Calculated properties

| Compound | Symmetry | System | Method | Remark | Result |
|---|---|---|---|---|---|
| LiFeN | Pmn21 | - | DFT-PBEsol | - | electronic density of states near the Fermi level (within about 0.2 eV) 0.371 states/eV per atom |
| trigonal Mg-Pd-Cu compound MgPd3Cu2 | P-3m1, #164 | (10-10) plane strained biaxially by +4.5%, remaining dimensions unchanged | DFT-r2SCAN | - | electronic density of states near the Fermi level (within about 0.2 eV) 0.212 states/eV per atom; E_strain 51.21 meV atom⁻¹; mean biaxial stress (tension positive) 11.72 GPa |
| orthorhombic In-Ni compound InNi4 | Immm, #71 | in the PtNi4 lattice | BEEF-vdW | - | electronic density of states near the Fermi level (within about 0.2 eV) 1.254 states/eV per atom; spin polarisation near the Fermi level -52.34 %; max. atomic spin moment ms 0.377 μ_B |
| cubic Mn-Co compound MnCo | Pm-3m, #221 | - | DFT-r2SCAN | - | electronic density of states near the Fermi level (within about 0.2 eV) 0.744 states/eV per atom; mean magnitude of the group velocity on the Fermi surface 3.585 10⁵ m/s; spin polarisation near the Fermi level 86.71 %; max. atomic spin moment ms 2.986 μ_B |
| tetragonal ordered In0.5Ga0.5Sb | P4/mmm, #123 | uniaxially strained by +1% along [110] | DFT (LDA) | - | electronic density of states near the Fermi level (within about 0.2 eV) 0.593 states/eV per atom; mean magnitude of the group velocity on the Fermi surface 8.614 10⁵ m/s |
| CrMnPt6 | P4/mmm | - | DFT-PBEsol | - | electronic density of states near the Fermi level (within about 0.2 eV) 1.112 states/eV per atom; spin polarisation near the Fermi level 48.38 %; max. atomic spin moment ms 3.715 μ_B; magnetocrystalline anisotropy energy (MAE, easy axis positive) 0.021 meV atom⁻¹; magnetocrystalline anisotropy energy density (positive for an easy axis) 0.229 MJ/m³; local orbital moment on the most magnetic species 0.058 μ_B |
| rhombohedral Zr-Ti-V-Fe compound ZrTiV3Fe | R3m, #160 | - | DFT-HSE06 | - | electronic density of states near the Fermi level (within about 0.2 eV) 0.612 states/eV per atom |
| tetragonal Sc5PSe4 | I4/m, #87 | under 8 GPa pressure | DFT-PBEsol | - | electronic density of states near the Fermi level (within about 0.2 eV) 0.465 states/eV per atom |
| Zr6IrSe2 | P-62m | - | r2SCAN+rVV10 | doubtful: the k-mesh, or the interpolation on it, may be too coarse | electronic density of states near the Fermi level (within about 0.2 eV) 0.502 states/eV per atom |
| triclinic Mg-Ag-Pd-Al compound Mg2Ag3PdAl4 | P1, #1 | - | DFT-r2SCAN | - | electronic density of states near the Fermi level (within about 0.2 eV) 0.259 states/eV per atom |
| tetragonal Pb2Cd3SeTe4 | I4mm, #107 | - | r2SCAN-L | - | electronic density of states near the Fermi level (within about 0.2 eV) 0.208 states/eV per atom |
| UPt4Cd | F-43m | - | DFT-HSE06 | not the ground state | electronic density of states near the Fermi level (within about 0.2 eV) 0.930 states/eV per atom; spin polarisation near the Fermi level 65.84 %; max. atomic spin moment ms 1.988 μ_B |
| AuAgIn2 | P3m1 | at 4 GPa | TPSS | - | electronic density of states near the Fermi level (within about 0.2 eV) 0.331 states/eV per atom |
| monoclinic Os-Ir compound Os2Ir | C2/m, #12 | - | DFT (LDA) | - | electronic density of states near the Fermi level (within about 0.2 eV) 0.780 states/eV per atom |
| cubic Pr-Pd-In compound PrPd2In | Fm-3m, #225 | - | DFT-PBEsol | - | electronic density of states near the Fermi level (within about 0.2 eV) 2.401 states/eV per atom; mean magnitude of the group velocity on the Fermi surface 1.459 10⁵ m/s; spin polarisation near the Fermi level 75.38 %; max. atomic spin moment ms 1.878 μ_B |
| tetragonal titanium tantalum germanide (Ti4TaGe5) | P4/mmm, #123 | - | SCAN | - | electronic density of states near the Fermi level (within about 0.2 eV) 0.572 states/eV per atom |